First-principles data

Calculations on Zn3CsI7 [No. 156] with r²SCAN+rVV10 yield a bulk elastic modulus of 15 GPa. With DFT-r2SCAN, we obtain for Ga2MoO6 [Pbcn] a bulk elastic modulus of 208 GPa. Calculations on lithium bicarbonate [P2<sub>1</sub>] with r²SCAN+rVV10 yield a bulk elastic modulus of 38 GPa. With r²SCAN+rVV10, we obtain for AsBa<sub>4</sub>BrTe<sub>2</sub> [R-3m] a bulk elastic modulus of 26 GPa.